{"compound": "Hg₂BiPbF₇", "space_group": "P1", "method": "DD-r2SCANH with spin-orbit coupling", "DD-r²SCANH direct–fundamental gap difference Eg,dir − Eg [eV]": 0.09}